{"formula": "Pd2Sn", "sg": "P-62m", "case": "neutral Sn vacancy (9-fold site), 27-atom cell, Sn-rich", "xc": "BEEF-vdW", "remark": "doubtful: it includes the strain energy of another functional's geometry", "ΔE_f [eV]": 1.8}
{"formula": "(110) Al5CoRu4 surface", "sg": "P4/mmm", "case": "6.3 Å film", "xc": "DFT-r2SCAN", "mean nearest-neighbor separation [angstrom]": 2.532, "distance between the top and bottom atomic planes of the slab [angstrom]": 4.204, "shortest interatomic distance [angstrom]": 2.467}
{"formula": "TlLi2AsI6", "case": "thin film exposing the (11-20) face, about 11 Å thick (on the ordered crystal's own axes), with Cl for the outermost I", "xc": "DFT-HSE06", "remark": "doubtful: a label or description may not fit the structure that was computed", "ionization potential [eV]": 6.6}
{"formula": "CoIrSc2", "sg": "Fm-3m", "xc": "HISS", "mean density of states in a window of roughly ±0.2 eV centred on E_F [states/eV per atom]": 0.292, "spin polarization near the Fermi level [%]": -16.31, "largest atomic spin magnetic moment [μ_B]": 1.589}
{"formula": "In4AgCu3Zr4Mg4", "sg": "P-43m", "xc": "PET-OMAD-S (machine-learned potential)", "bulk elastic modulus [GPa]": 86}
{"formula": "(010) VK2Cl3F surface", "sg": "Immm", "case": "7.3 Å film", "xc": "DFT-r2SCAN", "remark": "not the ground state", "EA [eV]": 2.0}
{"formula": "(001) CdBaS2 surface", "sg": "Pnma", "case": "20.7 Å film", "xc": "HISS", "computed band gap E_g [eV]": 2.9}
{"formula": "Mg3Pt4Zn", "sg": "I4/mmm", "case": "neutral Mg-on-Zn antisite, 32-atom cell, from the pure elements", "xc": "DFT-HSE06", "remark": "doubtful: it includes the strain energy of another functional's geometry", "ΔE_f [eV]": -0.4}
{"formula": "NaCdVO4", "sg": "Cmcm", "case": "P substituting for O (2-fold site), 1 in 16", "xc": "DFT-HSE06", "remark": "doubtful: the result may have an error that comes from the set-up or the analysis", "largest atomic spin magnetic moment [μ_B]": 0.467}
{"formula": "monoclinic Mo2HfO8", "sg": "C2/c", "case": "substitutional vanadium impurity at the molybdenum site, 1 in 8", "xc": "DFT-PBEsol", "energy of substitution [eV]": 1.2}
{"formula": "NiNbSi", "sg": "P4/nmm", "xc": "MS-B86bl", "computed band gap E_g [eV]": 0.0}
{"formula": "(110) BiRu2Sc surface", "sg": "Fm-3m", "case": "9.1 Å film", "xc": "DFT-HSE06", "remark": "doubtful: it includes the strain energy of another functional's geometry", "surface energy per unit area [J/m^2]": 1.7}
{"formula": "(001) CuBaBSe3 surface", "sg": "C2/m", "case": "14.1 Å film", "xc": "vdW-DF", "ionization potential [eV]": 4.3}
{"formula": "MgMnP", "sg": "P4/nmm", "case": "(100) surface, 3.7 Å film", "xc": "PET-OMat-S (machine-learned potential)", "surface energy per unit area [J/m^2]": 1.2}
{"formula": "(100) GaAgTe2 surface", "sg": "P2_1/c", "case": "7.6 Å film", "xc": "DFT-HSE06", "mean nearest-neighbor separation [angstrom]": 2.633, "distance between the top and bottom atomic planes of the slab [angstrom]": 5.224, "shortest interatomic distance [angstrom]": 2.617}
{"formula": "Zn4Mg2S5Se", "sg": "Cm", "xc": "M06-SX", "computed largest energy gap near the Fermi level [eV]": 3.544, "computed E_gap (HOMO-LUMO) [eV]": 3.544}
{"formula": "TiNbZnSn", "sg": "Pmmm", "case": "neutral Nb vacancy, 32-atom cell, from the pure elements", "xc": "DFT-r2SCAN", "ΔE_f [eV]": 0.8}
{"formula": "PdCd", "case": "(110) film, about 11 Å thick, with Hg for the outermost Cd", "xc": "DFT-PBEsol", "mean nearest-neighbor separation [angstrom]": 2.773, "thickness d from the bottommost to the topmost atom [angstrom]": 8.816, "nearest-neighbour distance from a substitution site to the rest of the slab [angstrom]": 2.824}
{"formula": "Rh11MoTi4", "sg": "Ama2", "case": "far pair", "xc": "DFT (LDA)", "mean density of states in a window of roughly ±0.4 eV centred on E_F [states/eV per atom]": 0.867}
{"formula": "SnY4SbSe2", "sg": "P2/m", "xc": "PET-OMat-S (machine-learned potential)", "bulk elastic modulus [GPa]": 61}
{"formula": "Zr5TiN6", "sg": "P-3m1", "case": "neutral N vacancy (site 2 of 3), 36-atom cell", "xc": "DFT-r2SCAN", "mean density of states in a window of roughly ±0.4 eV centred on E_F [states/eV per atom]": 0.357}
{"formula": "ZnCd7S7Te", "sg": "R3m", "case": "In_Cd defect (site 4 of 7), 1 in 21", "xc": "DFT-HSE06", "computed largest energy gap near the Fermi level [eV]": 0.501, "computed E_gap (HOMO-LUMO) [eV]": 0.000}
{"formula": "PtS2", "sg": "P6_3mc", "case": "freestanding sheet, 2 layers", "xc": "rev-vdW-DF2", "energy of cleavage [J/m^2]": 0.4}
{"formula": "Rh2Ni3", "sg": "R-3m", "xc": "DFT-r2SCAN", "remark": "doubtful", "bulk elastic modulus [GPa]": 231}